Simulation summary

InGaAl2O6 (space group R3), -0.8% biaxial strain in the (0001) plane by DFT-LDA -> computed min. direct gap 3.071 eV
ZrTa (space group Cmmm) by GGA-PBE -> electronic DOS in a window of about ±0.2 eV centered on the Fermi energy 1.646 states/eV per atom, Fermi-surface average of v$_{F}$ 4.241 10⁵ m/s